DFT results

Within LDA, CoAuNi2Si4 in #6 (under biaxial strain of -2% in the (001) plane) is found to have a density of states within about 0.2 eV of the Fermi level of 0.321 states/eV per atom.
Pb3WS6 in #225 was studied in PBEsol (remark: doubtful), where its density of states within about 0.2 eV of the Fermi level equals 0.365 states/eV per atom.
Within PBEsol, Li3Ag3Sn2 in #25 (under biaxial strain of -1% in the (001) plane) is found to have a density of states within about 0.2 eV of the Fermi level of 0.257 states/eV per atom, an energy relative to the unstrained cell of 1.261 meV/atom and a mean in-plane stress, positive in tension of -1.039 GPa.
Zr2Si in #140 was studied in PW91, where its density of states within about 0.2 eV of the Fermi level equals 0.537 states/eV per atom.
ScLi2 in #139 was studied in PW91, where its density of states within about 0.2 eV of the Fermi level equals 0.934 states/eV per atom and its mean Fermi velocity equals 2.626 10⁵ m/s.
AgAlSn in I4mm was studied in PBEsol (remark: doubtful), where its density of states within about 0.2 eV of the Fermi level equals 0.451 states/eV per atom and its mean Fermi velocity equals 10.03 10⁵ m/s.
NbWSi4 in Amm2 (+2.4% biaxial strain in the (010) plane) was studied in PBE, where its density of states within about 0.2 eV of the Fermi level equals 0.597 states/eV per atom and its mean in-plane stress, positive in tension equals 5.721 GPa.
ordered In1.5Al0.5NSb in #35 (external pressure of 1 GPa) was studied in rev-vdW-DF2, where its density of states within about 0.2 eV of the Fermi level equals 0.274 states/eV per atom.
Within AM05, TiSi in #65 is found to have a density of states within about 0.2 eV of the Fermi level of 0.585 states/eV per atom and a mean Fermi velocity of 4.362 10⁵ m/s.
Within r²SCAN, La2NiSiS6 in #123 (external pressure of 10 GPa) is found to have a density of states within about 0.2 eV of the Fermi level of 0.221 states/eV per atom.
Within rev-vdW-DF2, CuGaO2 in #36 ([001] axis strained uniaxially by +0.8%) (remark: doubtful) is found to have a density of states within about 0.2 eV of the Fermi level of 0.152 states/eV per atom.
HfTiVN3 in #156 (under biaxial strain of +1.6% in the (10-10) plane) was studied in PBE, where its density of states within about 0.2 eV of the Fermi level equals 0.520 states/eV per atom, its energy relative to the unstrained cell equals 8.009 meV/atom and its mean in-plane stress, positive in tension equals 7.920 GPa.
Within r²SCAN+SOC, ordered W0.5Mo0.5Ru3 in #187 is found to have a density of states within about 0.2 eV of the Fermi level of 0.960 states/eV per atom.
LuHfNbAl in #25 was studied in LAK, where its density of states within about 0.2 eV of the Fermi level equals 1.082 states/eV per atom and its mean Fermi velocity equals 2.642 10⁵ m/s.
Within WC, Fe2PtNi in #25 (under biaxial strain of -1.5% in the (010) plane) is found to have a density of states within about 0.2 eV of the Fermi level of 0.870 states/eV per atom, a mean Fermi velocity of 3.062 10⁵ m/s, a spin polarisation near the Fermi level of -41.62 % and a largest spin moment on one atom of 2.608 μB.
ordered Cs0.5K0.5Cr2As2 in #12 (external pressure of 2 GPa) was studied in PBE, where its density of states within about 0.2 eV of the Fermi level equals 0.325 states/eV per atom.